Sr3Ca5LuAs6 (C2/m), well-separated dopants by r2SCAN → minimum distance between the two lutetium atoms 6.227 Å
LuCd8S9 (Cm), close pair by r2SCAN → minimum distance between the two lutetium atoms 4.209 Å